Computed values

r²SCAN+D3(BJ) gives Ag2La2Sr2Se3S3 in Cm (remark: doubtful: it includes the strain energy of another functional's geometry) an alloy formation enthalpy from the C2/m parent compounds SrLaAgSe3 and SrLaAgS3 of 17.27 meV atom⁻¹.